Computed values

Compound & Symmetry & Case & Method & Remark & Result & measured \\
\hline
Pd$_3$Hf & Pm$\bar{3}$m & neutral palladium vacancy defect, 32 atoms per supercell & r2SCAN+SOC & doubtful & average DOS within approximately ±0.4 eV of the Fermi level 0.385 states/eV per atom & - \\
Al$_4$NiY$_2$Si$_2$ (001) & I4/mmm & 9.5 Å thick layer & PBEsol & - & average DOS within approximately ±0.2 eV of the Fermi level 0.679 states/eV per atom & - \\
Pd$_2$Pt$_3$Fe$_4$ & C2/m & - & r2SCAN+rVV10 & - & E$_f$ -0.25 eV per atom & - \\
Mg6Rh2Pd & P-3m1 & (10-10) surface, 7.8 Å film & PET-OMAD-S (machine-learned potential) & - & surface energy γ 1.33 J m⁻² & - \\
Al$_3$Co$_3$Ti$_2$ & P4mm & - & r2SCAN-L & - & average DOS within approximately ±0.4 eV of the Fermi level 0.630 states/eV per atom & - \\
InAgAu (001) & P4/nmm & 8.7 Å thick layer & MACE-MPA-0 (machine-learned potential) & - & surface energy γ 0.75 J m⁻² & - \\
V$_5$Se$_4$ & I4/m & vanadium-site silver (12-fold site), site fraction 1/15 & PET-OMat-S (machine-learned potential) & - & substitutional energy 2.19 eV & - \\
Al$_7$CuY$_2$ & P4mm & neutral aluminum vacancy defect (site 2 of 5), 30 atoms per supercell & vdW-DF-cx & - & average DOS within approximately ±0.4 eV of the Fermi level 0.331 states/eV per atom & - \\
Cu$_8$AgPt$_3$ & - & (001) thin film, approx. thickness: 13 Å, orientation: {111} (parent cubic basis) & HSE06 & doubtful & average DOS within approximately ±0.2 eV of the Fermi level 0.236 states/eV per atom & - \\
LiNbO3-type zinc metatitanate & - & zinc-site silver, 12.5% Ag-doped & HSE06 & - & calculated maximum gap around the Fermi energy 2.504 eV; calculated energy separation between the highest filled and lowest empty states 1.285 eV; total spin magnetic moment of the cell 1 μB; max. atomic spin moment m$_s$ 0.500 μB & undoped ZnTiO3 (R-3): band gap 3.06 eV \\
RbMnCl2Br & I4/mcm & neutral Mn vacancy, 40-atom cell, from the pure elements & HSE06 & doubtful: it includes the strain energy of another functional's geometry & ΔE$_f$ 4.88 eV & - \\
Zn$_2$RhTi$_3$ & P4mm & neutral carbon interstitial, 24 atoms per supercell & r2SCAN+SOC & - & average DOS within approximately ±0.4 eV of the Fermi level 0.717 states/eV per atom & - \\